DFT results

r²SCAN predicts that B2 GaNi has a C44 of 96.54 GPa and a Poisson's ratio (Voigt–Reuss–Hill average) of 0.370.
MACE-MPA-0 (machine-learned potential) gives Ni2Ir3RuSi3 in P3m1, #156 a C44 of 38.00 GPa, a Poisson's ratio (Voigt–Reuss–Hill average) of 0.409, a longitudinal sound velocity v_l (polycrystalline) of 4.606 km/s, a transverse acoustic velocity v_T in polycrystalline form of 1.809 km/s and a Debye temperature from elastic constants of 250.8 K.
PET-OMat-S (machine-learned potential) predicts that VGaC2 in R3m, #160 has a C44 of 37.50 GPa, a Poisson's ratio (Voigt–Reuss–Hill average) of 0.356, a longitudinal sound velocity v_l (polycrystalline) of 6.715 km/s, a transverse acoustic velocity v_T in polycrystalline form of 3.177 km/s and a Debye temperature from elastic constants of 461.6 K.
PET-MAD-S 1.6 (machine-learned potential) gives LiNaClBr in R3m, #160 a C44 of 17.58 GPa, a Poisson's ratio (Voigt–Reuss–Hill average) of 0.265, a longitudinal sound velocity v_l (polycrystalline) of 4.122 km/s, a transverse acoustic velocity v_T in polycrystalline form of 2.332 km/s and a Debye temperature from elastic constants of 278.5 K.
PET-OMat-S (machine-learned potential) predicts that TaScSbP in P-6m2, #187 has a C44 of 83.34 GPa.
SevenNet-0+D3(BJ) (machine-learned potential) predicts that ordered Sc0.5In0.5N in I4_1/amd, #141 has a C44 of 100.1 GPa.
Stillinger-Weber (force field) gives HgCd5S3Se3 in P3m1, #156 a C44 of 30.22 GPa, a Poisson's ratio (Voigt–Reuss–Hill average) of 0.258, a longitudinal sound velocity v_l (polycrystalline) of 4.194 km/s, a transverse acoustic velocity v_T in polycrystalline form of 2.396 km/s and a Debye temperature from elastic constants of 266.5 K.
MACE-MPA-0 (machine-learned potential) predicts that InAgNi2Sb in P3m1, #156 has a C44 of 40.08 GPa, a Poisson's ratio (Voigt–Reuss–Hill average) of 0.309, a longitudinal sound velocity v_l (polycrystalline) of 4.054 km/s, a transverse acoustic velocity v_T in polycrystalline form of 2.133 km/s and a Debye temperature from elastic constants of 273.3 K.